Simulation summary

PW6B95-D3(BJ) on a saddle from the learned potential OrbMol-v2 gives the gas-phase oxidative addition Rh(MeCp) + CH4 → RhH(MeCp)(CH3) (remark: not checked against measurements; DFT didn't confirm this saddle) an electronic energy of the transition state for step 1 of 2 with respect to the separated reactants, triplet pathway of 246.8 kJ/mol.

PBE0-D3(BJ) on a saddle from the learned potential OrbMol-v2 gives the gas-phase oxidative-addition pathway from W(CO)₅ + PH₃ to WH(PH₂)(CO)₅ (remark: not checked against measurements; DFT didn't confirm this saddle) a TS electronic energy relative to the isolated reactants (singlet surface, step 2 of 2) of -26.8 kJ/mol.

PBE0-D3(BJ) on a saddle from the learned potential OrbMol-v2 predicts that the gas-phase reaction WF6 + Si(OH)3(Si(OH)3) → W(Si(OH)3)F5 + SiF(OH)3 (second reactant: a molecular model of an oxygen vacancy, which is an Si-Si bond; surface modeled: silica) (remark: not checked against measurements; DFT didn't confirm this saddle) has a relative electronic energy ΔE of the singlet TS (separated reactants as zero) of 119.5 kJ/mol.

PW6B95-D3(BJ) on a saddle from the learned potential OrbMol-v2 gives the gas-phase reaction MoO2Br2 + Si(NH2)3 → MoOBr2 + Si(O)(NH2)3 (second reactant: a molecular model of a K centre, which is a threefold Si with an unpaired electron; surface modeled: silicon nitride) (remark: not checked against measurements; DFT didn't confirm this saddle) a transition-state electronic energy relative to the separated reactants (doublet path, step 2 of 2) of 63.8 kJ/mol.